Calculated properties

| Compound | Space group | Case | Theory | Ionization energy [eV] |
|---|---|---|---|---|
| TiSiO₄ (110) surface | I4₁md | 8.8 Å film | RPBE | 7.63 |